K2CaCeSe4 in P2/m, no. 10 by r2SCAN+rVV10 => 3p orbital population per K atom (occupied states) 6.0, normalized first moment of the occupied K 3p projected density of states about the VBM -12.91 eV, 5d orbital population per Ce atom (occupied states) 2.1, 4f orbital population per Ce atom (occupied states) 1.0, normalized first moment of the occupied Ce 4f projected density of states about the VBM -0.62 eV, 4p orbital population per Se atom (occupied states) 4.9
ordered Ca2Ge0.5Si0.5 in R-3m, no. 166 by r²SCAN => distance to the convex hull 0.0 meV/atom, cohesive energy 3.45 eV per atom, mass per unit volume 2.35 g/cm³
Tb2ZrSe5 in Pnma, no. 62 by r²SCAN => hole effective mass along the c axis 0.40 mₑ, hole mass along the b-axis 0.70 mₑ, hole mass along the a-axis 0.81 mₑ
Cs3Bi(AsO4)2 in P-3m1, no. 164 by r²SCAN => energy separation ΔE to the next valence band 0.34 eV
Ra4PbSe5 in I4, no. 79 by r2SCAN+rVV10 => 6s orbital population per Pb atom (occupied states) 1.9, normalized first moment of the occupied Pb 6s projected density of states about the VBM -6.69 eV, 6p orbital population per Pb atom (occupied states) 1.7, 4p orbital population per Se atom (occupied states) 5.3, normalized first moment of the occupied Se 4p projected density of states about the VBM -0.85 eV
ZrIr7 in Fm-3m, no. 225 by r²SCAN => ratio of absorption cross-section to particle volume for a small sphere suspended in water at wavelengths of 400 to 700 nm 10 μm²/μm³, ratio of absorption cross-section to particle volume for a small sphere suspended in water at wavelengths of 700 to 1350 nm 2.7 μm²/μm³
PuBr2Cl4 in C2/m by r2SCAN+rVV10 shifted to the HSE06 gap => theoretical absorption onset relative to the band gap 0.23 eV, direct-transition absorption onset at α = 10 × 10⁴ cm⁻¹ 1.41 eV, absorption coefficient at 589 nm from direct transitions 0.090 per μm, ideal solar cell efficiency for a 0.5 μm thick absorber with direct absorption only 19.6 %
Ni5Zn in P-62m, no. 189 by r²SCAN => unscreened Drude plasma frequency ħω_p 5.49 eV, smallest eigenvalue of the unscreened plasma frequency tensor 5.13 eV, lowest bulk plasmon energy 13.35 eV, plasmonic quality factor −ε_1/ε_2 at 633 nm 0.69, absorptance averaged over the solar spectrum in the opaque limit 30 %, fraction of daylight transmitted by a 10-nm-thick film 25 %